Calculated properties

B4 ZnO, nearest-neighbor S_O–N_O pair, charge 0, spin 1/2, about Cs symmetry, nucleus: S with 4 Zn at 2.25 to 2.29 Å, part of the defect, 3.15 Å from the atom with the most spin by PBEsol on HSE06 geometries → ³³S NQCC -7.95 MHz, atomic spin population (Voronoi partitioning) 0.130 electrons
diamond cubic Si (Fd-3m), S on Si's site next to interstitial N, charge 0, spin 1/2, about Cs symmetry, nucleus: S with 3 Si at 2.30 to 2.34 Å, part of the defect, 2.34 Å from the atom with the most spin by DD-PBE0 on HSE06 geometries (remark: the cell is far too small for this state) → ³³S NQCC 25.3 MHz, atomic spin population (Voronoi partitioning) 0.041 electrons
zinc blende GaAs (F-43m, no. 216), nearest-neighbor V_Ga–S_As pair, charge 0, spin 1, about Cs symmetry, nucleus: S with 3 Ga at 2.37 Å, part of the defect, 4.01 Å from the atom with the most spin by HSE06 (remark: the ground state is unsure) → ³³S NQCC 19.3 MHz, quadrupolar asymmetry parameter ηQ 0.04, atomic spin population (Voronoi partitioning) 0.009 electrons, net p-electron spin within the atom's projector augmented-wave sphere 0.005 electrons
alpha-quartz SiO2 (P3221), Ge on Si's site next to S on O's site, charge -1, spin 1/2, about C1 symmetry, nucleus: S with 1 Si at 2.03 Å and 1 Ge at 2.39 Å, part of the defect, 2.39 Å from the atom with the most spin by HSE06 (remark: a lower, rearranged state exists) → ³³S NQCC 20.4 MHz, quadrupolar asymmetry parameter ηQ 0.21, atomic spin population (Voronoi partitioning) 0.306 electrons, s-orbital spin population in the atom's PAW sphere 0.014 electrons, net p-electron spin within the atom's projector augmented-wave sphere 0.194 electrons, d contribution to the site's PAW-sphere spin magnetisation 0.004 electrons
alpha-Ge, nearest-neighbor O_i–S_Ge pair, at the measured lattice, charge +1, spin 1/2, about C1 symmetry, nucleus: S with 3 Ge at 2.34 to 2.47 Å, part of the defect, 2.88 Å from the atom with the most spin by PBEsol on HSE06 geometries → ³³S NQCC 12.2 MHz, atomic spin population (Voronoi partitioning) 0.064 electrons
4H-SiC (P6_3mc, no. 186), nearest-neighbor V_Si–S_C pair, 4H polytype, charge 0, spin 1, on the hexagonal site of C and the hexagonal site of Si, about Cs symmetry, nucleus: S with 3 Si at 2.16 to 2.17 Å, part of the defect, 3.04 Å from the atom with the most spin by PBEsol on HSE06 geometries → ³³S NQCC 10.8 MHz, atomic spin population (Voronoi partitioning) 0.028 electrons
zinc blende GaP, nearest-neighbor S_P–O_P pair, charge +1, spin 1/2, about Cs symmetry, nucleus: S with 4 Ga at 2.42 to 2.46 Å, part of the defect, 2.46 Å from the atom with the most spin by HSE06 (remark: this charge is never the stable one) → ³³S NQCC 2.12 MHz, quadrupolar asymmetry parameter ηQ 0.52, atomic spin population (Voronoi partitioning) 0.058 electrons, s-orbital spin population in the atom's PAW sphere 0.005 electrons, net p-electron spin within the atom's projector augmented-wave sphere 0.024 electrons, d contribution to the site's PAW-sphere spin magnetisation 0.003 electrons